Simulation summary

Within rev-vdW-DF2, CH2NH* → CH2* + NH* on Al/Rh-terminated RhAl(110) is found to have a C-N bond length in the transition state (breaking bond) of 2.37 angstrom, a rigid-slab imaginary frequency at the first-order saddle point, given as a positive number of 176 cm⁻¹, a net atomic Bader charges summed over the adsorbate in the transition state of -1.36 e and a ZPE correction to the forward barrier of -0.11 eV. cleavage of nitrogen from surface-bound CH3C(CH2)N, with CH3CCH2 and N both staying adsorbed, on θ-CuAl2(001) terminated by aluminum was studied in rev-vdW-DF2, where its C-N bond length in the transition state (breaking bond) equals 2.35 angstrom, its rigid-slab imaginary frequency at the first-order saddle point, given as a positive number equals 116 cm⁻¹, its net atomic Bader charges summed over the adsorbate in the transition state equals -3.08 e and its ZPE correction to the forward barrier equals -0.09 eV.